Task: estimate the PET-OMat-S (machine-learned potential) result for NiAs-type MnSb [P63/mmc].
Answer: lowest zone-centre optic mode frequency (negative when imaginary) 113.0 cm^-1

Q: What does DFT-PBEsol give for Cu₂Fe₂PAs [P4mm, #99]?
A: The net magnetic moment μ is 0.0 μ_B/atom.

Q: What does DFT-PBEsol give for YSc₂InN₄ [Pmm2, #25]?
A: The CBM effective mass is 0.25 mₑ.

Task: estimate the DFT-PBEsol result for Ag2BiO3 [Pc] (+3.38% shear strain between [100] and [010]) (remark: doubtful: it relaxed to a cell whose proportions differ from the given one's by over 8%).
Answer: directional harmonic mean hole mass ⟨1/mh*⟩⁻¹ 1.307 mₑ, E_strain 1.037 meV atom⁻¹ and shear stress 0.657 GPa

Task: estimate the DFT-HSE06 result for a free-standing 2D crystal of Sb₂S₃ (-1% biaxial strain in its plane).
Answer: computed Eg (direct) 2.061 eV

Q: What does DFT-PBEsol give for a free-standing 2D crystal of CuSnO₂ (-1% uniaxial strain along a shortest lattice vector)?
A: The E_strain is 0.763 meV atom⁻¹.

Q: What does DFT-r2SCAN give for SnGeSi₁₀ [Cm, #8]?
A: The atomic volume is 21 Å³/atom.

Task: estimate the GFN1-xTB (tight binding) result for GaAlP₂ [R3m, #160] (R3m order with 12% unlike pairs).
Answer: ΔE relative to the R3m ordered structure (25% unlike pairs) 9.655 meV atom⁻¹